First-principles data

Mg2TeO5 (C2/c) was studied in DFT-r2SCAN, where its lattice thermal conductivity along a at 300 K by the Boltzmann equation in r2SCAN equals 9.22 W/(m K), its lattice thermal conductivity along b at 300 K by the Boltzmann equation in r2SCAN equals 8.62 W/(m K), its lattice thermal conductivity along c at 300 K by the Boltzmann equation in r2SCAN equals 13.47 W/(m K), its free path beyond which half of the heat is carried at 300 K by the Boltzmann equation in r2SCAN equals 46.6 nm, its mean lattice thermal conductivity with one isotope of each element at 300 K by the Boltzmann equation in r2SCAN equals 10.57 W/(m K) and its share of the heat-carrying phonons' scattering that is by four-phonon collisions at 300 K by the Boltzmann equation in r2SCAN equals 5.0 %.